Formula; Space group; System; Method; Ground-state Bader charge of Sr [e]
HfZrO4; Pc; Sr on Hf's site next to Sr on Hf's site, polar orthorhombic phase, Hf and Zr in alternate (001) planes, charge -2, atom: Sr with 8 O at 2.23 to 2.73 Å, part of the defect; r2SCAN; 1.57